Computed values

According to rev-vdW-DF2, TMA/Co(0001) (clean surface) (coverage 1.19 per nm², reacted: split into AlCH3 (on Co) and 2 × CH3 (on Co), 2 Al-C bonds opened) (remark: the same calculation in r2SCAN+rVV10 missed its lab check) has a reactive adsorption energy (against half a free Al2Me6 molecule) of -1.68 eV.
According to ωB97M-V//r2SCAN+rVV10, AlMe3 adsorbed on bare Si0.5Ge0.5(100), with buckled dimers (p(2×2)) (coverage 0.82 per nm², reacted: split into AlC2H6 (on Ge and Si) and CH3 (on Si), 1 Al-C bond opened) (remark: the same calculation in r2SCAN+rVV10 missed its lab check; one random arrangement of the alloy) has a reactive adsorption energy (against half a free Al2Me6 molecule) of -1.98 eV.